{"formula": "non-crystalline InGaZnO4 formed by cooling at 3 kelvin per picosecond", "case": "In atom (with a share of the trapped electrons; neighbours O at 2.07, 2.15, 2.25 and 2.35 Å; nearest metal In at 2.80 Å; 2.66 Å from the defect) at interstitial H (charge -1; as a hydroxyl; nearest metals Ga at 2.4 Å, Ga at 2.5 Å, Zn at 2.5 Å, Ga at 2.6 Å and In at 2.7 Å)", "xc": "HSE06 on r²SCAN geometries", "remark": "such values missed their lab check, which had only other elements; a learned potential made the glass; metals trap two of the electrons, and in HSE06 such forms are almost never as stable as charge +1; includes a lasting rearrangement of the glass; the sign means little, as η is near 1", "quadrupole coupling C_Q of ¹¹⁵In [MHz]": -266, "field-gradient asymmetry η": 0.87}